Simulation summary

| crystal | system | theory | remark | result |
|---|---|---|---|---|
| Si(100)-(2×1), with one Br on each dimer atom | etch step (*Si)2(*SiBr)SiBr + H(g) → (*Si)(*SiBr)SiHBr + *Si• (H• breaking the Si-Si back bond), 1.18 nm² cell | transition-state theory on RPBE//r²SCAN+rVV10 | r2SCAN+rVV10 missed its lab check on barriers; semilocal DFT tends to lower or remove radicals' barriers; the saddle may be that of another motion | log10 r (r in s⁻¹ per free site) from the gas phase at 1 Torr, 25 °C 1.1; log10 r (r in s⁻¹ per free site) from the gas phase at 1 Torr, 250 °C 2.9; log10 r (r in s⁻¹ per free site) from the gas phase at 1 Torr, 600 °C 3.8 |
| α-cristobalite SiO2(101) slab with 4.9 single Si–OH groups per square nanometer of surface | reaction Ta-O-H* + TiCl4 → Ta-O-TiCl3* + HCl (next cycle's ligand exchange; following O-H* + TaCl5 → O-TaCl4* + HCl and then O-TaCl4* + H2O → O-TaCl3(OH)* + HCl and then O-TaCl3(OH)* + H2O → O-TaCl2(OH)2* + HCl and then O-TaCl2(OH)2* + H2O → O-TaCl(OH)3* + HCl and then O-TaCl(OH)3* + H2O → O-Ta(OH)4* + HCl; the grafted Ta is bonded to one O and one OH of the surface), simulation cell of area 1.63 nm² | transition-state theory on RPBE//r²SCAN+rVV10 | r2SCAN+rVV10 missed its lab check on barriers | log10 of the barrier-crossing rate in s⁻¹ per vacant site from the gas phase at 300 °C and 1 Torr -4.7; log10 of the barrier-crossing rate in s⁻¹ per vacant site from the gas phase at 400 °C and 1 Torr -3.9 |
| hydroxylated anatase-phase TiO2 (001), terminal OH site density 4.7 per nm² | reaction (O)2Ti(NMe2)2* + H2O → (O)2Ti(NMe2)(OH)* + HNMe2 (co-reactant's ligand exchange; following O-H* + Ti(NMe2)4 → O-Ti(NMe2)3* + HNMe2 and then O-H* + O-Ti(NMe2)3* → (O)2Ti(NMe2)2* + HNMe2; the grafted Ti is bonded to two O of the surface), surface supercell of 1.28 nm² | transition-state theory on HSE06-D3(BJ)//r²SCAN+rVV10 | r2SCAN+rVV10 missed its lab check on barriers; the starting fragment isn't quite the equation's | log10 r (r in s⁻¹ per free site), from the gas phase at 1 Torr and 100 °C 0.9; log10 r (r in s⁻¹ per free site), from the gas phase at 1 Torr and 200 °C 0.8; log10 r (r in s⁻¹ per free site), from the gas phase at 1 Torr and 300 °C 0.8; log10 r (r in s⁻¹ per free site), from the gas phase at 1 Torr and 400 °C 0.8 |
| β-Si3N4(0001) with F and NH coverages of 6.0 and 6.0 nm⁻², respectively | ligand transfer F* + SOCl2 → Cl* + SOFCl, which hands Cl to a top Si atom (originally bonded to 3 N and 1 F), cell area 1.50 nm² | transition-state theory on r²SCAN+rVV10 | this method missed its lab check on barriers; a lower path may exist | log10 r (r in s⁻¹ per free site) from the gas phase at 1 Torr, 150 °C -27.5; log10 r (r in s⁻¹ per free site) from the gas phase at 1 Torr, 250 °C -22.1; log10 r (r in s⁻¹ per free site) from the gas phase at 1 Torr, 350 °C -18.4; base-10 logarithm of the forward rate constant in s⁻¹ at 150 °C, with the adsorbed state as the initial state -20.8; base-10 logarithm of the forward rate constant in s⁻¹ at 250 °C, with the adsorbed state as the initial state -14.6; base-10 logarithm of the forward rate constant in s⁻¹ at 350 °C, with the adsorbed state as the initial state -10.3 |
| 2×1 reconstructed (001) surface of 3C-SiC covered with H | reaction CH4(g) + H* → CH3* + H2(g) (exchange with a surface group; the two bonds swap partners) at a surface Si atom, surface supercell of 1.52 nm² | transition-state theory on r²SCAN+rVV10 | not checked against measurements | log10 r (r in s⁻¹ per free site), from the gas phase at 1 Torr and 1100 °C -8.1; log10 r (r in s⁻¹ per free site), from the gas phase at 1 Torr and 1350 °C -6.2; log10 r (r in s⁻¹ per free site), from the gas phase at 1 Torr and 1600 °C -4.8 |
| otherwise hydrogen-covered germanium (110) surface | reaction GeH3SiH3(g) → GeH3* + SiH3* (dissociative adsorption) at two bonded surface atoms (bare Ge and bare Ge), surface supercell of 1.36 nm² | transition-state theory on r²SCAN+rVV10 | this method missed its lab check on barriers; a lower path may exist | log10 r (r in s⁻¹ per free site), from the gas phase at 1 Torr and 300 °C -0.3; log10 r (r in s⁻¹ per free site), from the gas phase at 1 Torr and 400 °C -0.1; log10 r (r in s⁻¹ per free site), from the gas phase at 1 Torr and 500 °C 0.1; base-10 logarithm of the rate constant (s⁻¹) at 300 °C, with the adsorbed state as the initial state 7.2; base-10 logarithm of the rate constant (s⁻¹) at 400 °C, with the adsorbed state as the initial state 7.9; base-10 logarithm of the rate constant (s⁻¹) at 500 °C, with the adsorbed state as the initial state 8.4 |
| clean GaN(10-10) surface | reaction PH3(g) → PH2* + H* (dissociative adsorption; PH2 goes to the Ga atom and H to the N atom) at two bonded surface atoms (bare Ga and bare N), surface supercell of 1.32 nm² | transition-state theory on rev-vdW-DF2//r²SCAN+rVV10 | r2SCAN+rVV10 missed its lab check on barriers | log10 r (r in s⁻¹ per free site), from the gas phase at 1 Torr and 700 °C 3.2; log10 r (r in s⁻¹ per free site), from the gas phase at 1 Torr and 900 °C 3.2; log10 r (r in s⁻¹ per free site), from the gas phase at 1 Torr and 1100 °C 3.3; base-10 logarithm of the rate constant (s⁻¹) at 700 °C, with the adsorbed state as the initial state 9.4; base-10 logarithm of the rate constant (s⁻¹) at 900 °C, with the adsorbed state as the initial state 10.0; base-10 logarithm of the rate constant (s⁻¹) at 1100 °C, with the adsorbed state as the initial state 10.5 |
| YF3(010) slab | ligand transfer F* + HCl → Cl* + HF, which hands Cl to a top Y atom (originally bonded to 8 F), cell area 1.66 nm² | transition-state theory on r²SCAN+rVV10 | this method missed its lab check on barriers; a lower path may exist; the products lie above the transition state | log10 r (r in s⁻¹ per free site) from the gas phase at 1 Torr, 150 °C 1.5; log10 r (r in s⁻¹ per free site) from the gas phase at 1 Torr, 250 °C 1.6; log10 r (r in s⁻¹ per free site) from the gas phase at 1 Torr, 350 °C 1.7; base-10 logarithm of the forward rate constant in s⁻¹ at 150 °C, with the adsorbed state as the initial state 5.9; base-10 logarithm of the forward rate constant in s⁻¹ at 250 °C, with the adsorbed state as the initial state 7.2; base-10 logarithm of the forward rate constant in s⁻¹ at 350 °C, with the adsorbed state as the initial state 8.0 |
| bare amorphous Al2O3 | etch step Cl2(g) → Cl (on 1 Al) + Cl (on 1 O), with the surface's Al-O formed (Cl2 breaking its Cl-Cl bond), 1.11 nm² cell | transition-state theory on HSE06-D3(BJ)//r²SCAN+rVV10 | not checked against measurements; one patch of a glass that a learned potential made | log₁₀ of the barrier-crossing rate (s⁻¹ per free site) from the gas phase at 25 °C and 1 Torr -0.1; log₁₀ of the barrier-crossing rate (s⁻¹ per free site) from the gas phase at 250 °C and 1 Torr 0.8; log₁₀ of the barrier-crossing rate (s⁻¹ per free site) from the gas phase at 600 °C and 1 Torr 1.4; log10 of the forward rate constant (s⁻¹) at 25 °C, starting from the adsorbed reactant 1.9; log10 of the forward rate constant (s⁻¹) at 250 °C, starting from the adsorbed reactant 6.4; log10 of the forward rate constant (s⁻¹) at 600 °C, starting from the adsorbed reactant 8.7 |
| clean GaAs(110), strained by +1.5% in its plane | reaction PH3(g) → PH2* + H* (dissociative adsorption; PH2 goes to the Ga atom and H to the As atom) at two bonded surface atoms (bare Ga and bare As), 1.39 nm² cell | transition-state theory on rev-vdW-DF2//r²SCAN+rVV10 | r2SCAN+rVV10 missed its lab check on barriers | log10 r (r in s⁻¹ per free site), from the gas phase at 1 Torr and 400 °C -2.4; log10 r (r in s⁻¹ per free site), from the gas phase at 1 Torr and 550 °C -1.5; log10 r (r in s⁻¹ per free site), from the gas phase at 1 Torr and 700 °C -0.8; base-10 logarithm of the rate constant (s⁻¹) at 400 °C, with the adsorbed state as the initial state 3.3; base-10 logarithm of the rate constant (s⁻¹) at 550 °C, with the adsorbed state as the initial state 4.9; base-10 logarithm of the rate constant (s⁻¹) at 700 °C, with the adsorbed state as the initial state 6.1 |
| otherwise H-terminated InN(0001) | reaction Ga(CH3)3(g) + NH2* → NH(Ga(CH3)2)* + CH4(g) (exchange with a surface group; the two bonds swap partners) at a surface In atom, 75% H coverage of the top-layer atoms, H bonded to a neighbouring In, lateral cell area 1.30 nm² | transition-state theory on RPBE//r²SCAN+rVV10 | not checked against measurements; other bonds change too; the surface rearranged as it relaxed | log10 r (r in s⁻¹ per free site), from the gas phase at 1 Torr and 400 °C -10.3; log10 r (r in s⁻¹ per free site), from the gas phase at 1 Torr and 550 °C -8.4; log10 r (r in s⁻¹ per free site), from the gas phase at 1 Torr and 700 °C -7.0 |
| hydroxylated monoclinic HfO2(001), with 7.6 bridging OH per nm² | reaction O-Zr(C5H5)(NMe2)2* + H2O → O-Zr(C5H5)(NMe2)(OH)* + HNMe2 (co-reactant's ligand exchange; following O-H* + ZrCp(NMe2)3 → O-Zr(C5H5)(NMe2)2* + HNMe2; the grafted Zr is bonded to two O and one OH of the surface), 1.06 nm² cell | transition-state theory on rev-vdW-DF2//r²SCAN+rVV10 | r2SCAN+rVV10 missed its lab check on barriers; a higher saddle may lie on the way; the barrier may be largely the molecule's release from another site | log10 of the barrier-crossing rate in s⁻¹ per vacant site from the gas phase at 100 °C and 1 Torr 1.1; log10 of the barrier-crossing rate in s⁻¹ per vacant site from the gas phase at 200 °C and 1 Torr 1.3; log10 of the barrier-crossing rate in s⁻¹ per vacant site from the gas phase at 300 °C and 1 Torr 1.5; log10 of the barrier-crossing rate in s⁻¹ per vacant site from the gas phase at 400 °C and 1 Torr 1.6; log_10 k(100 °C) for barrier crossing by the adsorbed reactant (k in s⁻¹) 1.7; log_10 k(200 °C) for barrier crossing by the adsorbed reactant (k in s⁻¹) 4.1 |